First-principles data

crystal	space group	system	method	remark	result
C48H20I4	P-1, No. 2	-	optB86b-vdW	-	hole effective mass (harmonic mean over directions) 4.258 mₑ
In2Ta3Hf3	I4mm, No. 107	-	HSE	-	formation energy from the elements -0.12 eV per atom
δ-SnAu	-	biaxially strained by -2% in the (0001) plane	r²SCAN	doubtful	longest center-to-vertex distance in the Au coordination polyhedron 2.847 Å
SmSeF	P4/nmm, No. 129	-	GGA-PBEsol	-	magnetization M 1.69 μB per atom
Ti3ZrO8	Pm, No. 6	+2.4% [010] uniaxial strain, lateral dimensions fixed	HSE	-	theoretical min. direct gap 4.135 eV
GaInMn2La6S14	P3, No. 143	AFM stacking of FM (0001) layers	r²SCAN	-	highest spin magnetic moment among all atomic sites 4.366 μ_B; energy difference ΔE with respect to the ferromagnetically initialised state -80.86 meV per Mn atom
LuSmSi	I4/mmm, No. 139	-	r²SCAN	doubtful: it includes the strain energy of another functional's geometry	formation energy from the elements -0.58 eV per atom
tetragonal CaTiO3	I4/mcm	-1.5% uniaxial strain along [110]	r²SCAN+D3(BJ)	-	hole effective mass (harmonic mean over directions) 0.697 mₑ; elastic strain energy 2.453 meV per atom; uniaxial stress σ (positive in tension) -4.804 GPa